At the r2SCAN meta-GGA level, Cu2NbTi (P4mm, #99) shows a mass per unit volume of 7.628 g/cm3, an average nearest-neighbor distance of 2.594 angstrom, a unit cell dimension a of 3.124 angstrom, a c lattice constant of 5.975 angstrom and a mean bond length between the Nb site and its 14 nearest neighbours of 2.900 angstrom. According to SevenNet-0 (machine-learned potential), AlAuGa (F-43m, #216) has a lowest optical-branch frequency at the BZ center (negative for an imaginary mode) of 137.1 cm-1. According to r2SCAN meta-GGA, As4Ga3In (Amm2, #38) (+1.5% (001) biaxial strain) (remark: without LO-TO splitting) has a highest Γ-point phonon frequency of 250 cm-1. According to MACE-MPA-0+D3(BJ) (machine-learned potential), Se5Te3W4 (Cm, #8) (+0.75% uniaxial strain parallel to [001]) has an E(ε) − E(0) of 0.561 meV atom⁻¹ and a σ (uniaxial, tension positive) of 1.079 GPa. According to DFT (PBE), TiTaSi4 (Amm2) (+0.75% biaxial strain in the (001) plane) has a calculated bandgap of 0.00 eV. At the DFT (PBEsol) level, AlHgO6Zr2 (Pmm2, #25) (at p = 5 GPa) shows a volume of 13.2 Å3/atom. According to SevenNet-l3i5 (machine-learned potential), C5Nb3Ta2 (P-6m2, #187) has a formation enthalpy of -0.16 eV/atom. According to DFT-LDA, Bi2IS4Sc (P4/mmm, #123) has a DOS near EF (about ±0.2 eV) of 0.158 states/eV per atom. According to rSCAN, Fe3Ge6Mo3Zr (Cmm2, #35) (remark: not the ground state) has a DOS near EF (about ±0.4 eV) of 0.486 states/eV per atom, a spin polarization around the Fermi energy of -18.80 % and a maximum spin magnetic moment on a single atom of 2.650 μ_B. According to BLYP, PdPt3 (Pmmm, #47) has a DOS near EF (about ±0.2 eV) of 1.783 states/eV per atom and a mean Fermi speed of 3.059 10⁵ m/s. At the rSCAN level, AgAu4InSn6 (P3m1, #156) (remark: doubtful: it includes the strain energy of another functional's geometry) shows a formation enthalpy of -0.04 eV/atom. According to r2SCAN meta-GGA, Nb7NiSi8 (Pm) has a volume of 15.0 Å3/atom.